Simulation summary

DFT (r2SCAN) gives PtRuO4 in I41md a B/G of 2.78, a longitudinal elastic wave velocity (v_l) of 6.49 km/s, a transverse sound velocity of 3.20 km/s, an average sound speed v_avg of 3.59 km/s, a θ_Debye of 485 K and a minimum lattice thermal conductivity of 1.5 W/(m K).

DFT (r2SCAN) gives La2Rh4ZnSi3 in P-4m2 (remark: metallic, and in good metals electrons carry most of the heat) a B/G of 3.54, a longitudinal elastic wave velocity (v_l) of 5.06 km/s, a transverse sound velocity of 2.29 km/s, an average sound speed v_avg of 2.58 km/s, a θ_Debye of 295 K and a minimum lattice thermal conductivity of 0.79 W/(m K).

DFT (r2SCAN) predicts that VW2Mo2 in C2/m (remark: metallic, and in good metals electrons carry most of the heat) has a B/G of 2.21, a longitudinal elastic wave velocity (v_l) of 5.78 km/s, a transverse sound velocity of 3.07 km/s, an average sound speed v_avg of 3.43 km/s, a θ_Debye of 412 K and a minimum lattice thermal conductivity of 1.1 W/(m K).

r2SCAN+rVV10 gives La3AsPO in P21/m (remark: metallic, and in good metals electrons carry most of the heat) a B/G of 1.68, a longitudinal elastic wave velocity (v_l) of 4.50 km/s, a transverse sound velocity of 2.59 km/s, an average sound speed v_avg of 2.88 km/s, a θ_Debye of 285 K and a minimum lattice thermal conductivity of 0.60 W/(m K).